Simulation summary

At the r²SCAN level, Ti3Si2N6 in P-3m1 shows a plasmonic quality −ε1/ε2 at 633 nm of 0.01, a reflectance at 633 nm of 24 %, a contrast of the reflectance between polarisations at 633 nm of 28 points, a mean ε2 of the transitions between bands from 800 to 2500 nm of 12.1, a mean absorption of a small sphere in water from 700 to 1350 nm of 20.0 μm² per μm³ and a mean absorption of a small sphere in water from 400 to 700 nm of 14.2 μm² per μm³.